Simulation summary

## GaO₆Sr₂Ta (I4/m, no. 87)
DFT (PBEsol) results
theoretical largest gap near E_F: 4.155 eV
theoretical electronic gap between occupied and empty levels: 4.155 eV

## Ge₂NiPd(1 0 0) slab (Pmn2₁, no. 31), 5.3 Å film
DFT (PBE) results
avg. NN distance r_NN: 2.384 Å
slab thickness d between the centres of the outermost atoms: 3.584 Å
separation of the closest pair of atoms: 2.332 Å